Calculated properties

formula  symmetry  system  theory  remark  result
clean Mo(110) surface  -  band of the bend of CH bonded to two C and two Mo (mixed with the C-C stretch of CH bonded to two C and two Mo; the 3rd highest in wavenumber of 7 such; 2 modes per cell) at the reacting site before the step C5H5* → C5H4* + H* (earlier: Cp is adsorbed alone), simulation cell of 1.1 nm²  rev-vdW-DF2  not checked against measurements  infrared intensity per cell for polarization perpendicular to the surface 0.2 km/mol
HfZrO4  Pc, #7  (La_{Zr}–Ta_{Hf}) defect complex, polar orthorhombic phase, Hf and Zr in alternate (001) planes, charge +1, spin 1/2, about C1 symmetry, nucleus: Hf with 7 O at 2.01 to 2.33 Å, 2.08 Å from the atom with the most spin  HSE06  a lower, rearranged state exists; the isotropic part lacks core polarization  ¹⁷⁷Hf principal hyperfine coupling constant (smallest in magnitude) -23.2 MHz; ¹⁷⁷Hf principal hyperfine coupling constant (middle by magnitude) -24.4 MHz; largest-magnitude principal value of the ¹⁷⁷Hf hyperfine tensor -26.9 MHz